With r²SCAN, we obtain for PbTa2O6 (C2/c, #15) a magnetization M of 0.00 μB/atom.